* wurtzite-type Al0.67Sc0.33N doped with hafnium on 8.33% of the cation sites and carbon on 8.33% of the anion sites, stress-free, one quasi-random Al28Sc16Hf4C4N44 cell: r2SCAN (remark: the same calculation in r2SCAN+rVV10 missed its lab check) optical permittivity perpendicular to c 5.47, optical permittivity along c 5.93
* Be and Ge co-doped wurtzite GaN (4.17% and 4.17% of cation sites, respectively), stress-free, one quasi-random Ga44Be2Ge2N48 cell: PBEsol (remark: the same calculation in r2SCAN+rVV10 missed its lab check) optical permittivity perpendicular to c 5.82, optical permittivity along c 6.01
* Ca and Zr co-doped wurtzite GaN (16.7% and 16.7% of cation sites, respectively), (0001) film at -2% biaxial strain, one quasi-random Ga32Ca8Zr8N48 cell: PBEsol (remark: the same calculation in r2SCAN+rVV10 missed its lab check) optical permittivity perpendicular to c 6.48, optical permittivity along c 6.66